rock-salt TiN (Fm-3m), +0.75% biaxial strain in the (001) plane | LDA | electronic density of states near the Fermi level (within about 0.2 eV) 0.400 states/eV per atom | average electron speed at the Fermi level 7.345 10⁵ m/s | strain energy Es 2.420 meV atom⁻¹ | average in-plane normal stress (+ tensile, − compressive) 5.356 GPa
ZnCu2 (I4/mmm), using the Ag2Zn cell parameters | PBE | electronic density of states near the Fermi level (within about 0.2 eV) 0.333 states/eV per atom | average electron speed at the Fermi level 10.22 10⁵ m/s
lanthanum monochloride (R-3m) | rev-vdW-DF2 | electronic density of states near the Fermi level (within about 0.2 eV) 1.710 states/eV per atom | average electron speed at the Fermi level 1.098 10⁵ m/s
HfCaB4C4 (P4/m) | PBEsol | electronic density of states near the Fermi level (within about 0.2 eV) 0.093 states/eV per atom
Ru2PS (Pmm2) | PBE | electronic density of states near the Fermi level (within about 0.2 eV) 0.573 states/eV per atom | average electron speed at the Fermi level 3.321 10⁵ m/s
TaFeSe2Te2 (P-6m2) | rVV10 | electronic density of states near the Fermi level (within about 0.2 eV) 0.625 states/eV per atom | spin polarization near the Fermi level -6.76 % | maximum site-projected spin moment 1.872 μB
PbSrGe2O6 (P4/mmm), on the lattice of BaSrGe2O6 | PBE (remark: doubtful) | electronic density of states near the Fermi level (within about 0.2 eV) 0.043 states/eV per atom
Bi2CuNi5 (Amm2) | rSCAN | electronic density of states near the Fermi level (within about 0.2 eV) 0.958 states/eV per atom
BiLaRb (I4/mmm) | LAK | electronic density of states near the Fermi level (within about 0.2 eV) 0.470 states/eV per atom
Cu2OS (R-3m) | PBEsol | electronic density of states near the Fermi level (within about 0.2 eV) 0.522 states/eV per atom | average electron speed at the Fermi level 4.804 10⁵ m/s
NbTiB2 (P4/mmm) | PBEsol | electronic density of states near the Fermi level (within about 0.2 eV) 0.358 states/eV per atom | average electron speed at the Fermi level 6.628 10⁵ m/s
TaTiO4 (I-4m2), ε_[100] = +1%, uniaxial | revPBE | electronic density of states near the Fermi level (within about 0.2 eV) 0.642 states/eV per atom | spin polarization near the Fermi level 88.76 % | maximum site-projected spin moment 0.687 μB
GeCSi6 (Pm) | revPBE | electronic density of states near the Fermi level (within about 0.2 eV) 0.078 states/eV per atom
Bi3Ga2In (P3m1), pressurized to 1.5 GPa | LAK | electronic density of states near the Fermi level (within about 0.2 eV) 0.065 states/eV per atom
Si4GeSn3 (Cm), +1% uniaxial strain along [100] | r2SCAN | electronic density of states near the Fermi level (within about 0.2 eV) 0.015 states/eV per atom | strain energy Es 0.862 meV atom⁻¹ | uniaxial tensile stress (negative in compression) 1.127 GPa
WMoP2I2 (P-6m2) | rVV10 | electronic density of states near the Fermi level (within about 0.2 eV) 0.691 states/eV per atom